DFT results

1. Pca2₁ Hf0.5Zr0.5O2 with Al on 3.12% and P on 3.12% of the cation sites, stress-free, one quasi-random Hf15Zr15AlPO64 cell, single domain, axis 1 the long one and 3 along the polarization as counted from fluorite: DFT-LDA (remark: not checked against measurements) d33,f piezo coefficient of a clamped thin film (c-axis direction) -3.63 pm/V
2. Sc-substituted wurtzite Zn0.67Mg0.33O (cation-site fraction 12.5%) with compensating cation vacancies (cation-site fraction 6.25%), stress-free, one quasi-random Zn23Mg16Sc6O48 cell, single domain: HSE06 hybrid DFT (remark: the same calculation in r2SCAN+rVV10 missed its lab check; functionals disagree widely) d33,f piezo coefficient of a clamped thin film (c-axis direction) 18.78 pm/V
3. ZrO2:Zn (Pca2₁, 3.12% cation-site substitution, 1.56% of O sites vacant for charge balance), (001) film at +2% biaxial strain, one quasi-random Zr31ZnO63 cell, single domain, axis 1 the long one and 3 along the polarization as counted from fluorite: DFT-LDA (remark: not checked against measurements) out-of-plane d33,f of a substrate-clamped film -6.35 pm/V